Simulation summary

Calculations on VCu3 (Pm-3m) (using the VIr3 cell parameters) with PBEsol yield an electronic density of states near the Fermi level (within about 0.2 eV) of 0.668 states/eV per atom, an average vF of 3.505 10⁵ m/s, a spin polarization near the Fermi level of -6.81 %, a largest local magnetic moment (spin contribution) of 2.242 μB, a polarization-averaged intraband plasma energy of 4.619 eV and an orientation-averaged ρλ product of 10.41 10⁻¹⁶ Ω m².

Calculations on Rb2ScCl5 (P4/mmm) with r2SCAN yield a theoretical min. direct gap of 3.852 eV.

With TPSS, we obtain for In4Te3N (Pm-3m) an electronic density of states near the Fermi level (within about 0.4 eV) of 0.415 states/eV per atom.

With MACE-MPA-0 (machine-learned potential), we obtain for Cu2CdGeSe3Te (Cm) (ε_[010] = -0.5%, uniaxial) an atomic volume of 25.3 A^3/atom.